Simulation summary

We ran r²SCAN shifted to the HSE06 gap on CaGeSiO5 (C2/c) and found that its direct absorption onset at α = 1 μm⁻¹ is 6.23 eV, its calculated absorption onset relative to the band gap is 0.50 eV, its direct absorption onset at α = 10 μm⁻¹ is 7.01 eV, its coefficient of direct absorption for 589 nm light is 0.00 per μm and its photovoltaic efficiency limit of a 0.5 μm film from direct optical transitions is 0.0 %.
When orthorhombic KCuPdO2 (Imma, #74) is calculated with r²SCAN shifted to the HSE06 gap, the direct absorption onset at α = 1 μm⁻¹ is 3.22 eV, the calculated absorption onset relative to the band gap is 0.52 eV, the direct absorption onset at α = 10 μm⁻¹ is 3.29 eV, the coefficient of direct absorption for 589 nm light is 0.00 per μm and the photovoltaic efficiency limit of a 0.5 μm film from direct optical transitions is 2.2 %.
We ran r²SCAN shifted to the HSE06 gap on NdClF2 (Cmcm) (remark: 4f levels left out) and found that its direct absorption onset at α = 1 μm⁻¹ is 7.08 eV, its calculated absorption onset relative to the band gap is 0.47 eV, its direct absorption onset at α = 10 μm⁻¹ is 7.54 eV, its coefficient of direct absorption for 589 nm light is 0.00 per μm and its photovoltaic efficiency limit of a 0.5 μm film from direct optical transitions is 0.0 %.
We ran r²SCAN+rVV10 shifted to the HSE06 gap on CsPOS2 (Immm) and found that its direct absorption onset at α = 1 μm⁻¹ is 4.64 eV, its calculated absorption onset relative to the band gap is 0.51 eV, its direct absorption onset at α = 10 μm⁻¹ is 4.78 eV, its coefficient of direct absorption for 589 nm light is 0.00 per μm and its photovoltaic efficiency limit of a 0.5 μm film from direct optical transitions is 0.0 %.
We ran r²SCAN shifted to the HSE06 gap on tetragonal disodium zinc pyrophosphate (P4_2/mnm, #136) and found that its direct absorption onset at α = 1 μm⁻¹ is 6.83 eV, its calculated absorption onset relative to the band gap is 0.72 eV, its direct absorption onset at α = 10 μm⁻¹ is 7.90 eV, its coefficient of direct absorption for 589 nm light is 0.00 per μm and its photovoltaic efficiency limit of a 0.5 μm film from direct optical transitions is 0.0 %.
When rhombohedral Rb3KCaCl6 (R-3c, #167) is calculated with r²SCAN+rVV10 shifted to the HSE06 gap, the direct absorption onset at α = 1 μm⁻¹ is 6.59 eV, the calculated absorption onset relative to the band gap is 0.03 eV, the direct absorption onset at α = 10 μm⁻¹ is 7.42 eV, the coefficient of direct absorption for 589 nm light is 0.00 per μm and the photovoltaic efficiency limit of a 0.5 μm film from direct optical transitions is 0.0 %.
We ran r²SCAN+rVV10 shifted to the HSE06 gap on triclinic C8H10ClN3O (P-1, #2) and found that its direct absorption onset at α = 1 μm⁻¹ is 3.75 eV, its calculated absorption onset relative to the band gap is 0.06 eV, its direct absorption onset at α = 10 μm⁻¹ is 3.76 eV, its coefficient of direct absorption for 589 nm light is 0.00 per μm and its photovoltaic efficiency limit of a 0.5 μm film from direct optical transitions is 0.4 %.
We ran r²SCAN shifted to the HSE06 gap on CeZr7O16 (P1) and found that its direct absorption onset at α = 1 μm⁻¹ is 3.99 eV, its calculated absorption onset relative to the band gap is 0.13 eV, its direct absorption onset at α = 10 μm⁻¹ is 4.47 eV, its coefficient of direct absorption for 589 nm light is 0.00 per μm and its photovoltaic efficiency limit of a 0.5 μm film from direct optical transitions is 0.0 %.
When orthorhombic calcium hafnium oxide (Cmcm, #63) is calculated with r²SCAN shifted to the HSE06 gap, the direct absorption onset at α = 1 μm⁻¹ is 6.04 eV, the calculated absorption onset relative to the band gap is 0.38 eV, the direct absorption onset at α = 10 μm⁻¹ is 6.46 eV, the coefficient of direct absorption for 589 nm light is 0.00 per μm and the photovoltaic efficiency limit of a 0.5 μm film from direct optical transitions is 0.0 %.
We ran r²SCAN+rVV10 shifted to the HSE06 gap on monoclinic SrInBr2Cl (P2_1/m, #11) and found that its direct absorption onset at α = 1 μm⁻¹ is 3.68 eV, its calculated absorption onset relative to the band gap is 0.14 eV, its direct absorption onset at α = 10 μm⁻¹ is 4.04 eV, its coefficient of direct absorption for 589 nm light is 0.00 per μm and its photovoltaic efficiency limit of a 0.5 μm film from direct optical transitions is 0.6 %.
When Ca2Ti3O8 (C2/m) is calculated with r²SCAN shifted to the HSE06 gap, the direct absorption onset at α = 1 μm⁻¹ is 4.66 eV, the calculated absorption onset relative to the band gap is 0.24 eV, the direct absorption onset at α = 10 μm⁻¹ is 4.83 eV, the coefficient of direct absorption for 589 nm light is 0.00 per μm and the photovoltaic efficiency limit of a 0.5 μm film from direct optical transitions is 0.0 %.
We ran r²SCAN+rVV10 shifted to the HSE06 gap on hexagonal FrLaS2 (P6_3/mmc, #194) and found that its direct absorption onset at α = 1 μm⁻¹ is 3.56 eV, its calculated absorption onset relative to the band gap is 0.24 eV, its direct absorption onset at α = 10 μm⁻¹ is 3.83 eV, its coefficient of direct absorption for 589 nm light is 0.00 per μm and its photovoltaic efficiency limit of a 0.5 μm film from direct optical transitions is 0.9 %.
We ran r²SCAN+rVV10 shifted to the HSE06 gap on CuAlCOCl4 (P-1) and found that its direct absorption onset at α = 1 μm⁻¹ is 5.51 eV, its calculated absorption onset relative to the band gap is 0.01 eV, its direct absorption onset at α = 10 μm⁻¹ is 5.56 eV, its coefficient of direct absorption for 589 nm light is 0.00 per μm and its photovoltaic efficiency limit of a 0.5 μm film from direct optical transitions is 0.0 %.
When C13H17ClN4O4 (P21) is calculated with r²SCAN+rVV10 shifted to the HSE06 gap, the direct absorption onset at α = 1 μm⁻¹ is 4.56 eV, the calculated absorption onset relative to the band gap is 0.19 eV, the direct absorption onset at α = 10 μm⁻¹ is 4.56 eV, the coefficient of direct absorption for 589 nm light is 0.00 per μm and the photovoltaic efficiency limit of a 0.5 μm film from direct optical transitions is 0.0 %.
When rhombohedral Sr3FeScO6 (R-3c, #167) is calculated with r²SCAN+U shifted to the HSE06 gap, the direct absorption onset at α = 1 μm⁻¹ is 3.70 eV, the calculated absorption onset relative to the band gap is 0.28 eV, the direct absorption onset at α = 10 μm⁻¹ is 4.30 eV, the coefficient of direct absorption for 589 nm light is 0.00 per μm and the photovoltaic efficiency limit of a 0.5 μm film from direct optical transitions is 0.8 %.
When SrCdB2O5 (C2/c) is calculated with r²SCAN shifted to the HSE06 gap, the direct absorption onset at α = 1 μm⁻¹ is 5.71 eV, the calculated absorption onset relative to the band gap is 0.61 eV, the direct absorption onset at α = 10 μm⁻¹ is 6.67 eV, the coefficient of direct absorption for 589 nm light is 0.00 per μm and the photovoltaic efficiency limit of a 0.5 μm film from direct optical transitions is 0.0 %.
When TiSn4O10 (P-1) is calculated with r²SCAN shifted to the HSE06 gap, the direct absorption onset at α = 1 μm⁻¹ is 4.41 eV, the calculated absorption onset relative to the band gap is 0.70 eV, the direct absorption onset at α = 10 μm⁻¹ is 4.79 eV, the coefficient of direct absorption for 589 nm light is 0.00 per μm and the photovoltaic efficiency limit of a 0.5 μm film from direct optical transitions is 0.0 %.
We ran r²SCAN+rVV10 shifted to the HSE06 gap on triclinic C9H15N5O3 (P-1, #2) and found that its direct absorption onset at α = 1 μm⁻¹ is 3.96 eV, its calculated absorption onset relative to the band gap is 0.92 eV, its direct absorption onset at α = 10 μm⁻¹ is 4.05 eV, its coefficient of direct absorption for 589 nm light is 0.00 per μm and its photovoltaic efficiency limit of a 0.5 μm film from direct optical transitions is 1.0 %.
We ran r²SCAN+rVV10 shifted to the HSE06 gap on triclinic C12H10N2O7S2Zn2 (P-1, #2) and found that its direct absorption onset at α = 1 μm⁻¹ is 3.43 eV, its calculated absorption onset relative to the band gap is 0.10 eV, its direct absorption onset at α = 10 μm⁻¹ is 4.15 eV, its coefficient of direct absorption for 589 nm light is 0.00 per μm and its photovoltaic efficiency limit of a 0.5 μm film from direct optical transitions is 1.3 %.
We ran r²SCAN+rVV10 shifted to the HSE06 gap on hexagonal Rb2OsO3 (P6_3/m, #176) and found that its direct absorption onset at α = 1 μm⁻¹ is 3.24 eV, its calculated absorption onset relative to the band gap is 0.01 eV, its direct absorption onset at α = 10 μm⁻¹ is 3.26 eV, its coefficient of direct absorption for 589 nm light is 0.00 per μm and its photovoltaic efficiency limit of a 0.5 μm film from direct optical transitions is 0.6 %.
When Na2Ba6Nb2O9(PO4)2 (P-3m1) is calculated with r²SCAN shifted to the HSE06 gap, the direct absorption onset at α = 1 μm⁻¹ is 4.88 eV, the calculated absorption onset relative to the band gap is 0.20 eV, the direct absorption onset at α = 10 μm⁻¹ is 5.17 eV, the coefficient of direct absorption for 589 nm light is 0.00 per μm and the photovoltaic efficiency limit of a 0.5 μm film from direct optical transitions is 0.0 %.
When monoclinic Fr2Tl3Cl5 (C2/m, #12) is calculated with r²SCAN+rVV10 shifted to the HSE06 gap, the direct absorption onset at α = 1 μm⁻¹ is 3.84 eV, the calculated absorption onset relative to the band gap is 0.04 eV, the direct absorption onset at α = 10 μm⁻¹ is 4.62 eV, the coefficient of direct absorption for 589 nm light is 0.00 per μm and the photovoltaic efficiency limit of a 0.5 μm film from direct optical transitions is 0.2 %.
We ran r²SCAN+U shifted to the HSE06 gap on triclinic CuFe2(AsO4)2(OH)2 (P-1, #2) and found that its direct absorption onset at α = 1 μm⁻¹ is 4.31 eV, its calculated absorption onset relative to the band gap is 0.41 eV, its direct absorption onset at α = 10 μm⁻¹ is 4.42 eV, its coefficient of direct absorption for 589 nm light is 0.00 per μm and its photovoltaic efficiency limit of a 0.5 μm film from direct optical transitions is 0.0 %.
When triclinic Eu3NbO7 (P-1, #2) is calculated with r²SCAN shifted to the HSE06 gap, the direct absorption onset at α = 1 μm⁻¹ is 3.11 eV, the calculated absorption onset relative to the band gap is 0.02 eV, the direct absorption onset at α = 10 μm⁻¹ is 3.14 eV, the coefficient of direct absorption for 589 nm light is 0.00 per μm and the photovoltaic efficiency limit of a 0.5 μm film from direct optical transitions is 3.3 %.